When the (103) facet of SrCa3Lu8O16 (P-4m2, tetragonal) is calculated with r2SCAN meta-GGA (remark: may be polar), the surface energy is 1.45 J/m².
We ran r2SCAN meta-GGA on the (001) facet of ZrZnGe (Pnma, orthorhombic) and found that its surface energy is 1.45 J/m².
We ran r2SCAN+rVV10 on the (111) facet of Y2CdSe4 (Pnma, orthorhombic) and found that its surface energy is 0.72 J/m².
We ran r2SCAN meta-GGA on the (110) facet of YIn7Ge7O24(CO4) (P1, triclinic) and found that its surface energy is 1.00 J/m².